Within DFT (r2SCAN), AlGe3C3N (space group Pm) is found to have a hole mass (harmonic mean over directions) of 0.451 m_e and a highest zone-centre vibration of the computed cell of 787.2 cm⁻¹.

RbMgTlF4 (space group I4mm) was studied in mBEEF, where its hole mass (harmonic mean over directions) equals 1.283 m_e.

Within MS-B86bl, Ga2TeSe (space group Pm) is found to have a hole mass (harmonic mean over directions) of 0.172 m_e.

Within WC, SrGeF6 (space group Fm-3m) (remark: doubtful) is found to have a hole mass (harmonic mean over directions) of 6.298 m_e.

Within BEEF-vdW, AgAuN4Te2 (space group P-1) is found to have a hole mass (harmonic mean over directions) of 2.034 m_e and a highest zone-centre vibration of the computed cell of 2420 cm⁻¹.

Within vdW-DF3-opt2, Mg3CdTe3S (space group R3m) is found to have a hole mass (harmonic mean over directions) of 0.376 m_e, a highest zone-centre vibration of the computed cell of 296.8 cm⁻¹ and an energy of mixing from Mg3CdTe4 and Mg3CdS4 in the P-43m structure of 28.78 meV/atom.

In2Ga3N5 (space group I-4m2) was studied in DFT (r2SCAN) (remark: doubtful), where its hole mass (harmonic mean over directions) equals 0.253 m_e.

InPbCrF6 (space group P3) was studied in rVV10 (remark: doubtful), where its hole mass (harmonic mean over directions) equals 3.347 m_e.

Mg2LaNbO6 (space group R3) was studied in MVS, where its hole mass (harmonic mean over directions) equals 1.705 m_e.

Within vdW-DF-cx, CsMg4PAs2 (space group P4/mmm) is found to have a hole mass (harmonic mean over directions) of 0.508 m_e, a shear modulus (Hill average) of 22.53 GPa, a Young's modulus (Hill average) of 54.49 GPa, an elastic constant C11 of 83.04 GPa and an elastic constant C12 of 15.11 GPa.

In2Ga2AlP5 (space group I-4m2) was studied in DFT (PBEsol), where its hole mass (harmonic mean over directions) equals 0.211 m_e, its shear modulus (Hill average) equals 41.38 GPa, its Young's modulus (Hill average) equals 105.3 GPa, its elastic constant C11 equals 141.0 GPa and its elastic constant C12 equals 32.28 GPa.

Ag2Al2SSe3 (space group C2) was studied in SOGGA11, where its hole mass (harmonic mean over directions) equals 1.062 m_e.